bare α-Al2O3(0001), reaction Al(CF3COO)2* + CF3COOH(g) → Al(CF3COO)3* + H* (on O) at a top Al atom (originally bonded to 3 O), 1.37 nm² cell by HSE06-D3(BJ)//r²SCAN+rVV10 (remark: not checked against measurements; a state may be metastable) => reaction energy ΔE for taking up the ligand -2.16 eV
MgCl2(10-14) surface, reaction Mg* + Cl* + HBr(g) → MgBr* + HCl(g) at a top Mg atom (originally bonded to 5 Cl), 1.56 nm² surface cell by ωB97M-V//r²SCAN+rVV10 (remark: not checked against measurements) => reaction energy ΔE for taking up the ligand -0.03 eV
AlF3 in amorphous form, reaction AlBr* + F* + SiBr4(g) → AlBr2* + SiFBr3(g) at a top Al atom (originally bonded to 5 F), 1.39 nm² surface cell by r²SCAN+rVV10 (remark: not checked against measurements; one site of one small amorphous model) => reaction energy ΔE for taking up the ligand -0.02 eV
GaF3(01-12) at its fivefold site, reaction Ga* + F* + HNMe2(g) → Ga(NMe2)* + HF(g) at a top Ga atom (originally bonded to 5 F), 2.01 nm² cell by RPBE//r²SCAN+rVV10 (remark: not checked against measurements; a state may be metastable; a structure isn't fully relaxed; its electronic state is in doubt) => reaction energy ΔE for taking up the ligand 1.83 eV
InF3(01-12), reaction InI2* + F* + HI(g) → InI3* + HF(g) at a top In atom (originally bonded to 6 F), 1.17 nm² cell by ωB97M-V//r²SCAN+rVV10 (remark: not checked against measurements; a state may be metastable) => reaction energy ΔE for taking up the ligand 0.06 eV
am-HfO2 with 6.7 F per nm² of surface, reaction Hf(C2H5)* + F* + C2H6(g) → Hf(C2H5)2* + HF(g) at a top Hf atom (originally bonded to 5 F and 1 O), 1.19 nm² surface cell by rev-vdW-DF2//r²SCAN+rVV10 (remark: not checked against measurements; a state may be metastable; one patch of a glass that a learned potential made; the surface is metastable, as it has a lower form) => reaction energy ΔE for taking up the ligand 2.63 eV
ZrF4 in amorphous form, reaction Zr(CH3)* + F* + CH4(g) → Zr(CH3)2* + HF(g) at a top Zr atom (originally bonded to 6 F), 1.39 nm² surface cell by r²SCAN+rVV10 (remark: not checked against measurements; one site of one small amorphous model) => reaction energy ΔE for taking up the ligand 2.44 eV
fluorinated rutile SnO2(110) surface with F coverage of 9.3 nm⁻², reaction Sn(acac)2* + F* + Sn(acac)2(g) → Sn(acac)3* + SnF(acac)(g) at a top Sn atom (originally bonded to 5 O and 1 F), 1.29 nm² surface cell by r²SCAN+rVV10 (remark: not checked against measurements; a state may be metastable; crowded by its periodic images; sensitive to the slab's thickness) => reaction energy ΔE for taking up the ligand 0.62 eV